{"compound": "transition structure for formation of Pt(CH3)F5 and In(CH3)2F via gas-phase ligand exchange of PtF6 with In(CH3)3", "system": "step 2 of 2 along the triplet reaction coordinate", "method": "ωB97X-D3(BJ)", "In-F distance (bond that the reaction forms) [Å]": 2.04, "In-F Mayer bond order (bond that the reaction forms)": 0.58}
{"compound": "the transition state of the gas-phase ligand exchange InF3 + SiCl(CH3)3 → InClF2 + SiF(CH3)3", "system": "singlet path", "method": "ωB97X-D3(BJ)", "In-F distance (breaking bond) [Å]": 2.05, "In-F Mayer bond order (breaking bond)": 0.45, "Si-Cl distance (breaking bond) [Å]": 2.47, "Si-Cl Mayer bond order (breaking bond)": 0.53, "In-Cl distance (forming bond) [Å]": 2.40, "In-Cl Mayer bond order (forming bond)": 0.61}
{"compound": "the reactant complex of the gas-phase ligand exchange In(CH3)F2 + Al(CH3)3 → In(CH3)2F + Al(CH3)2F", "system": "singlet", "method": "ωB97X-D3(BJ)", "In-F distance (bond that the reaction breaks) [Å]": 1.95, "In-F Mayer bond order (bond that the reaction breaks)": 0.83, "Al-C distance (bond that the reaction breaks) [Å]": 2.21, "Al-C Mayer bond order (bond that the reaction breaks)": 0.56, "In-C distance (bond that the reaction forms) [Å]": 2.27, "In-C Mayer bond order (bond that the reaction forms)": 0.56}
{"compound": "transition structure for formation of InHF2 and SiF(CH3)3 via gas-phase ligand exchange of InF3 with SiH(CH3)3", "system": "singlet PES", "method": "ωB97X-D3(BJ)", "In-F distance (breaking bond) [Å]": 2.07, "In-F Mayer bond order (breaking bond)": 0.43, "Si-H distance (breaking bond) [Å]": 1.77, "Si-H Mayer bond order (breaking bond)": 0.45, "In-H distance (forming bond) [Å]": 1.80, "In-H Mayer bond order (forming bond)": 0.50}